First-principles data

| formula | space group | case | method | remark | result |
|---|---|---|---|---|---|
| NaCd2GaO4 | I-42m | - | r2SCAN meta-GGA | doubtful: two programs disagree under PBEsol | c-axis length 8.542 angstrom |
| MgCdZn2S4 | Cm | +1.6% biaxial strain in the (001) plane | HISS | - | calculated VBM–CBM gap 3.5 eV |
| Ba2 Br1 In1 O3 | P4/nmm | (001) plane strained biaxially by +2% | DFT (PBEsol) | - | atomic volume 20 Å^3/atom |
| Ag1 Al1 Ga4 S8 | P-42m | using the AgGa4AlSe8 cell parameters | r2SCAN+SOC | - | calculated Eg (direct) 1.455 eV |